Simulation summary

1. polar orthorhombic (Pca21) HfO2 with Nd on 12.5% of the cation sites and compensating vacancies on 3.12% of the O sites, stress-free, one quasi-random Hf28Nd4O62 cell: r2SCAN (remark: not checked against measurements; the polar phase is strongly distorted; 4f levels left out) calculated E_gap (counting any defect levels) 4.5 eV
2. Al0.67Sc0.33N in the flat-layer P6_3/mmc-type hexagonal structure (planarity imposed), 8.33% of cation sites occupied by Y, in-plane lattice fixed to that of wurtzite (0001) at -1% biaxial strain, one Al28Sc16Y4N48 special quasirandom structure: PBEsol (remark: the same calculation in HSE06 missed its lab check) calculated E_gap (counting any defect levels) 1.1 eV
3. wurtzite GaN with B on 8.33% of the cation sites, (0001) film at -2% biaxial strain, one quasi-random Ga44B4N48 cell, lowest unconstrained path found for polarization reversal in 48 formula units: HSE06 on r2SCAN+rVV10 geometries calculated E_gap (at the transition state) 3.3 eV
4. monoclinic ZrO2 (P21/c) with 3.12% of its metal sites occupied by Ge and 1.56% of its O sites empty, the vacancies being uncompensated, zero pressure, one Zr31GeO63 SQS: PBEsol (remark: not checked against measurements) calculated E_gap (counting any defect levels) 2.4 eV